Calculated properties

- Y₂Pt₃ZnGa₄ in P-4m2: r²SCAN average Bader volume per Y atom 15.8 Å3, average Bader volume per Pt atom 25.5 Å3, average Bader volume per Zn atom 15.2 Å3, average Bader volume per Ga atom 15.0 Å3
- Na2Cr2As2H in I4/mmm: r²SCAN average Bader volume per Na atom 9.4 Å3, average Bader volume per Cr atom 11.7 Å3, average Bader volume per As atom 33.8 Å3, average Bader volume per H atom 6.4 Å3
- CaGeN₂ in Pna2₁: r²SCAN average Bader volume per Ca atom 12.6 Å3, average Bader volume per Ge atom 9.2 Å3, average Bader volume per N atom 16.2 Å3
- Li₁₄MgSi₄ in I-42d: r²SCAN average Bader volume per Li atom 4.0 Å3, average Bader volume per Mg atom 8.3 Å3, average Bader volume per Si atom 59.7 Å3
- Ca₅GeSb₂ in Pnma: r2SCAN+rVV10 average Bader volume per Ca atom 16.2 Å3, average Bader volume per Ge atom 49.8 Å3, average Bader volume per Sb atom 54.4 Å3
- WMo₆ in I4/mmm: r²SCAN average Bader volume per W atom 16.6 Å3, average Bader volume per Mo atom 15.5 Å3
- Ba3SrBi6Se13 in P21/m: r2SCAN+rVV10 average Bader volume per Ba atom 27.1 Å3, average Bader volume per Sr atom 19.2 Å3, average Bader volume per Bi atom 24.5 Å3, average Bader volume per Se atom 34.4 Å3
- La₂Pd₃Ag in Pnma: r²SCAN average Bader volume per La atom 21.5 Å3, average Bader volume per Pd atom 22.8 Å3, average Bader volume per Ag atom 20.6 Å3